Simulation summary

formula  symmetry  method  B0 [GPa]
WAs2 (tungsten diarsenide)  P6_3/mmc  MACE-MPA-0 (machine-learned potential)  118